DFT results

Q: What does r2SCAN give for the (100) surface of BeInAlSiP4 (I-4)?
A: The surface energy is 1.27 J/m².

Q: What does r2SCAN give for the (0001) surface of Hf6Ta19C21N6 (P-31m)?
A: The surface energy is 1.31 J/m².

Task: estimate the r2SCAN result for the (100) surface of cubic GaAgZrSc (F-43m).
Answer: surface energy 1.68 J/m²

Task: estimate the r2SCAN+rVV10 result for the (110) surface of tetragonal MgAg2SiSe4 (I-4).
Answer: surface energy 0.62 J/m²

Task: estimate the r2SCAN+rVV10 result for the (0001) surface of 3R-niobium diselenide.
Answer: surface energy 0.19 J/m²

Q: What does r2SCAN give for the (010) surface of triclinic Sn7Cs24As2Te23 (P1)?
A: The surface energy is 0.19 J/m².

Task: estimate the r2SCAN+rVV10 result for the (111) surface of tetragonal Hg3Ba5O (P4/mmm).
Answer: surface energy 0.53 J/m²

Task: estimate the r2SCAN+rVV10 result for the (100) surface of magnesium aluminate spinel.
Answer: surface energy 1.59 J/m²
In the lab, MgAl2O4 (spinel, Fd-3m) shows a mean surface energy of 1.8 J/m² (surface enthalpy, derived indirectly, oxide melt solution calorimetry).